YbCd2 (P63/mmc): theory against experiment

Lattice constant a: calculated: r2SCAN 5.961 Å | lab: 5.991 Å (MgZn2 type (C14))
Lattice constant c: calculated: r2SCAN 9.426 Å | lab: 9.596 Å (MgZn2 type (C14))